First-principles data

padmaite (BiPdSe), (111) face, terminated by a half-occupied layer of Se, with 3 Bi beneath | DFT-r2SCAN | electron work function: 4.60 eV
ZnMn2Se4 (space group Fd-3m), (110) surface, ending in half a plane of Se over Mn | DFT-r2SCAN | electron work function: 5.08 eV
CaLa5Te6 (space group C2/m, no. 12), (131) face, CaLa5Te6-terminated, with CaLa5Te6 beneath | r²SCAN+rVV10 | electron work function: 2.86 eV
HfZrAu4 (space group P4/mmm, no. 123), (110) face, HfZrAu4-terminated, with HfZrAu4 beneath | DFT-r2SCAN | electron work function: 4.44 eV
Y10Ge3Sb3 (space group P-62m, no. 189), (0001) face, terminated by 2 Y, with Y3Ge3 beneath | DFT-r2SCAN | electron work function: 2.45 eV
Mn3Co (space group Immm, no. 71), (011) face, Mn-terminated, with Co beneath | DFT-r2SCAN | electron work function: 3.77 eV
Y5Mg13Cu5 (space group Cmcm, no. 63), (021) face, Mg-terminated, with Mg, Mg (out of YMg2Cu), Mg, Cu, Mg, YMg, YMgCu (out of YMg2Cu) and Mg beneath | DFT-r2SCAN | electron work function: 3.36 eV
Cu3Sn (space group P63/mmc), (10-11) surface, ending in 2 Cu over CuSn | DFT-r2SCAN | electron work function: 4.42 eV
In3GaN4 (space group Cm, no. 8), (001) face, terminated by a half-occupied layer of In, with N beneath | DFT-r2SCAN | electron work function: 4.89 eV
Ti3Te4 (space group C2/m, no. 12), (31-3) face, terminated by 2 Te (out of TiTe4), with Ti beneath | r²SCAN+rVV10 | electron work function: 4.52 eV
ZrMnIr (space group Imma, no. 74), (101) face, MnIr2-terminated, with Zr beneath | DFT-r2SCAN | electron work function: 4.37 eV
Ti3AuH3 (space group Pm-3n, no. 223), (110) face, TiH-terminated, with TiH and TiH beneath | DFT-r2SCAN | electron work function: 3.28 eV
La2PtCuSn4 (space group Amm2, no. 38), (100) face, LaPtSn2-terminated, with LaCuSn2 beneath | DFT-r2SCAN | electron work function: 3.96 eV
Hf4C3N (space group R-3m), (10-11) surface, ending in half a plane of Hf over N | DFT-r2SCAN | electron work function: 3.83 eV
Ca7Ni4Sn13 (space group P4/m), (131) surface, ending in Ni over Ni and Sn | DFT-r2SCAN | electron work function: 3.85 eV
Y3Mg2RhIr2In (space group Amm2, no. 38), (011) face, Y-terminated, with Ir beneath | DFT-r2SCAN | electron work function: 3.11 eV